Computed values

Crystal; System; Functional; Remark; Energy change on moving the solute from a substitutional site in bulk MoSi2 to the most stable segregation site [eV]
substitutional P on Si sites at the (103)[010] symmetric tilt grain boundary of C11b-MoSi2; solute concentration at the boundary of 1 atom/0.99 nm²; DFT (r2SCAN); not checked against measurements; -0.04